At the r2SCAN+rVV10 level, a vacuum-separated ZrO2 (-101) slab containing 8 cation layers and constructed from the monoclinic structure (space group P21/c) (NH3 coverage of 3 per 35 Å² on each side) (remark: not checked against measurements) shows a surface stress component parallel to the 5.23 Å lattice vector (positive = tensile) of -0.01 N/m, an in-plane surface stress normal to the 5.23 Å lattice vector (positive = tensile) of 0.77 N/m and a shear surface stress along the 5.23 Å cell edge (absolute value) of 0.02 N/m.